First-principles data

| formula | symmetry | system | method | result |
|---|---|---|---|---|
| Ti2Co3CuGa2 | Pn-3m | - | r2SCAN meta-GGA | magnetic moment 0.00 μ_B/atom |
| lanthanum thorium cobalt boride LaThCo4B4 | P4/mmm, no. 123 | (001) surface, spin-paired calculation | r2SCAN meta-GGA | surface energy σ 1.61 J/m² |